Simulation summary

Within r2SCAN on HSE06 geometries, interstitial N in HfZrO4 (space group Pc) (polar orthorhombic phase, Hf and Zr in alternate (001) planes, charge 0, spin 1/2, about C1 symmetry, nucleus: O with 2 Hf at 2.06 to 2.16 Å and 1 Zr at 2.11 Å, 2.59 Å from the atom with the most spin) (remark: in a test radical the isotropic part was over 25% off the all-electron value) is found to have a ¹⁷O isotropic hyperfine coupling constant of -16.6 MHz and an A_dip(¹⁷O) (A∥ = A_iso + 2A_dip) of -5.30 MHz.
Within DD-PBE0 on HSE06 geometries, the V(O)–Ge(Si) center in quartz (SiO2) (space group P3221, No. 154) (charge +1, spin 1/2, about C1 symmetry, nucleus: O with 1 Si at 1.61 Å and 1 Ge at 1.75 Å, 1.75 Å from the atom with the most spin, the 3rd highest in isotropic coupling's size of 3 such) (remark: this charge is never the stable one) is found to have a ¹⁷O isotropic hyperfine coupling constant of -44.6 MHz, an A_dip(¹⁷O) (A∥ = A_iso + 2A_dip) of -20.9 MHz, a ¹⁷O C_Q of -6.15 MHz and a ∫(ρ↑ − ρ↓) dV over the atom's Voronoi cell of 0.114 electrons.
The Mo(i) defect in monoclinic HfO2 (space group P21/c, No. 14) (charge -1, spin 1/2, about C1 symmetry, nucleus: O with 4 Hf at 2.16 to 2.25 Å, 3.04 Å from the atom with the most spin) was studied in DD-PBE0 on HSE06 geometries, where its ¹⁷O isotropic hyperfine coupling constant equals -30.2 MHz, its A_dip(¹⁷O) (A∥ = A_iso + 2A_dip) equals -4.31 MHz, its ¹⁷O C_Q equals -0.58 MHz and its ∫(ρ↑ − ρ↓) dV over the atom's Voronoi cell equals 0.044 electrons.
Within DD-PBE0 on HSE06 geometries, Mg on Al's site next to a vacancy of O in alpha-Al2O3 (space group R-3c) (charge 0, spin 1/2, about C1 symmetry, nucleus: O with 4 Al at 1.87 to 1.98 Å, 3.26 Å from the atom with the most spin) is found to have a ¹⁷O isotropic hyperfine coupling constant of -31.5 MHz, an A_dip(¹⁷O) (A∥ = A_iso + 2A_dip) of -5.54 MHz, a ¹⁷O C_Q of 2.54 MHz and a ∫(ρ↑ − ρ↓) dV over the atom's Voronoi cell of 0.046 electrons.
The V(O)–Li(Zn) center in InGaZnO4 (space group P2/m, No. 10) (Ga and Zn ordered in rows, charge 0, spin 1/2, on the O site with 3 In and 1 Zn at a mean 2.12 Å, about Cs symmetry, nucleus: O with 1 Ga at 1.98 Å and 3 In at 2.19 to 2.23 Å, 2.19 Å from the atom with the most spin, mean of 2 alike) was studied in PBEsol on HSE06 geometries (remark: this charge is never the stable one), where its ¹⁷O isotropic hyperfine coupling constant equals -69.3 MHz, its A_dip(¹⁷O) (A∥ = A_iso + 2A_dip) equals -7.87 MHz, its ¹⁷O C_Q equals -1.84 MHz and its ∫(ρ↑ − ρ↓) dV over the atom's Voronoi cell equals 0.060 electrons.
The V(Ga)–N(O) center in beta-Ga2O3 (space group C2/m, No. 12) (charge -1, spin 1/2, on the Ga site with 4 O at a mean 1.84 Å and the O site with 3 Ga at a mean 1.87 Å, about C1 symmetry, nucleus: O with 3 Ga at 1.89 to 1.94 Å, 2.62 Å from the atom with the most spin) was studied in HSE06 (remark: this charge is never the stable one), where its ¹⁷O isotropic hyperfine coupling constant equals -11.6 MHz, its A_dip(¹⁷O) (A∥ = A_iso + 2A_dip) equals -4.16 MHz, its ¹⁷O C_Q equals 3.05 MHz, its η_EFG equals 0.73, its ∫(ρ↑ − ρ↓) dV over the atom's Voronoi cell equals 0.023 electrons and its s-orbital spin population in the atom's PAW sphere equals 0.001 electrons.
Within DD-PBE0 on HSE06 geometries, the Fe(Ti) defect in rutile TiO2 (charge +1, spin 3/2, about C2v symmetry, nucleus: O with 2 Ti at 1.91 Å and 1 Fe at 2.04 Å, 2.04 Å from the atom with the most spin) (remark: this charge is never the stable one; the ground state is unsure) is found to have a ¹⁷O isotropic hyperfine coupling constant of -0.53 MHz, an A_dip(¹⁷O) (A∥ = A_iso + 2A_dip) of 0.69 MHz, a ¹⁷O C_Q of -4.11 MHz and a ∫(ρ↑ − ρ↓) dV over the atom's Voronoi cell of -0.014 electrons.
Within PBEsol on HSE06 geometries, the O(P) defect in cubic GaP (charge 0, spin 1/2, about C3v symmetry, nucleus: O with 3 Ga at 2.00 Å, part of the defect, 2.9 Å from the atom with the most spin) is found to have a ¹⁷O isotropic hyperfine coupling constant of -195 MHz, an A_dip(¹⁷O) (A∥ = A_iso + 2A_dip) of -6.04 MHz, a ¹⁷O C_Q of 5.95 MHz and a ∫(ρ↑ − ρ↓) dV over the atom's Voronoi cell of 0.099 electrons.
Within DD-PBE0 on HSE06 geometries, the N(O) defect in bixbyite In2O3 (charge 0, spin 1/2, about C1 symmetry, nucleus: O with 4 In at 2.15 to 2.25 Å, 2.89 Å from the atom with the most spin) is found to have a ¹⁷O isotropic hyperfine coupling constant of -6.45 MHz, an A_dip(¹⁷O) (A∥ = A_iso + 2A_dip) of -6.43 MHz, a ¹⁷O C_Q of 2.33 MHz and a ∫(ρ↑ − ρ↓) dV over the atom's Voronoi cell of 0.034 electrons.
Within PBEsol on HSE06 geometries, the C(O) defect in monoclinic ZrO2 (space group P21/c, No. 14) (charge +2, spin 1, on the O site with 3 Zr at a mean 2.09 Å, about C1 symmetry, nucleus: O with 1 C at 1.32 Å and 2 Zr at 2.19 to 2.23 Å, 1.32 Å from the atom with the most spin) (remark: this charge is never the stable one; the ground state is unsure) is found to have a ¹⁷O isotropic hyperfine coupling constant of -5.17 MHz, an A_dip(¹⁷O) (A∥ = A_iso + 2A_dip) of 10.4 MHz, a ¹⁷O C_Q of -4.89 MHz and a ∫(ρ↑ − ρ↓) dV over the atom's Voronoi cell of 0.262 electrons.
The V(Zn)–In(Zn) center in zincite (ZnO) (charge 0, spin 1/2, about C1 symmetry, nucleus: O with 4 Zn at 1.96 to 1.99 Å, 3.01 Å from the atom with the most spin) was studied in HSE06, where its ¹⁷O isotropic hyperfine coupling constant equals -4.21 MHz, its A_dip(¹⁷O) (A∥ = A_iso + 2A_dip) equals -5.67 MHz, its ¹⁷O C_Q equals -0.55 MHz, its η_EFG equals 0.54, its ∫(ρ↑ − ρ↓) dV over the atom's Voronoi cell equals 0.030 electrons and its s-orbital spin population in the atom's PAW sphere equals 0.001 electrons.